CoRh₂Ta in Ama2
functional: r²SCAN
remark: without LO-TO splitting
highest optical phonon frequency at Γ: 268 cm⁻¹

C₄H₇BrClNS₂ in Cc
functional: PET-MAD-S 1.6 (machine-learned potential)
remark: without LO-TO splitting
highest optical phonon frequency at Γ: 3138 cm⁻¹

Hg₅Pb₃S₈ in P3m1
functional: PET-OMat-S (machine-learned potential)
remark: without LO-TO splitting
highest optical phonon frequency at Γ: 255 cm⁻¹

ScTiO₃ in Pm3̄m
functional: GGA-PBEsol
remark: without LO-TO splitting
highest optical phonon frequency at Γ: 716 cm⁻¹